Computed values

baddeleyite (zirconia), La on the Zr site, charge +1, spin 1, about C1 symmetry, nucleus: Zr with 7 O at 2.03 to 2.45 Å, 2.06 Å from the atom with the most spin
functional: r²SCAN on HSE06 geometries
remark: a lower, rearranged state exists; the isotropic part is numerically unsure by about 3 MHz; the isotropic part lacks core polarization; in a test radical the isotropic part was over 25% off the all-electron value
a<sub>iso</sub>(⁹¹Zr): 5.81 MHz

HZO (#7), Fe on the Hf site, polar orthorhombic phase, Hf and Zr in alternate (001) planes, charge 0, spin 3, about C1 symmetry, nucleus: Zr with 7 O at 2.02 to 2.29 Å, 3.69 Å from the atom with the most spin
functional: HSE06 hybrid DFT
remark: hardly checked against measurements for such a metal; a lower, rearranged state exists; the isotropic part is numerically unsure by about 3 MHz; the isotropic part lacks core polarization
a<sub>iso</sub>(⁹¹Zr): -1.48 MHz